Crystal, Space group, System, Functional, Computed band-gap energy [eV]
In₄N₂PAs, Cm, -, HSE06, 0.00
Rb₃CsH₄Se₄, P1, "-3% strain along the [100] axis, no transverse cell relaxation", DD-RSH-CAM, 5.22
Al2SiTe, I-42d, -, DD-RSH-CAM, 1.55
AlB₄N₅, I-4m2, +1% uniaxial strain parallel to [110], evGW0@r2SCAN, 4.73